Calculated properties

HSE06 run on MgZrO3 [R-3, #148] finished: theoretical direct band gap = 6.23 eV
HSE06 run on InSb3S6 [P2_1/m, #11] finished: theoretical direct band gap = 1.09 eV
HSE06 run on Ge3As2P [C2/m, #12] finished: theoretical direct band gap = 1.74 eV, crystal density = 4.36 g cm⁻³, energy above the convex hull of competing phases = 2 meV/atom
HSE06 run on Cu2CdSiSe2S2 [C2, #5] finished: theoretical direct band gap = 1.88 eV, theoretical SOC-corrected band gap = 1.85 eV